bromine-covered silicon (111) surface, reaction H(g) + Br* → HBr(g) (abstraction by a radical) at a surface Si atom, surface cell area 1.15 nm²; RPBE//r2SCAN+rVV10 (remark: not checked against measurements); energy of adsorption before reaction, with negative values for bound states -0.34 eV; E(separated products) − E(separated reactants) -1.00 eV; reaction energy from separated reactants to adsorbed products, before desorption -0.82 eV; desorption energy of the gaseous product -0.17 eV